First-principles data

compound; space group; theory; total magnetic moment per atom [μB per atom]
Ni₈Pd; I4/mmm; r2SCAN meta-GGA; 0.71